{"formula": "Sr2Au", "sg": "I4/mcm", "xc": "HSE06", "remark": "doubtful: it includes the strain energy of another functional's geometry", "formation energy per atom [eV atom⁻¹]": -0.5}
{"formula": "ordered In0.5Ga0.5Se", "sg": "P3m1", "case": "external pressure of 1.5 GPa", "xc": "rVV10", "remark": "without LO-TO splitting", "highest-frequency Γ mode without LO–TO splitting [cm^-1]": 257}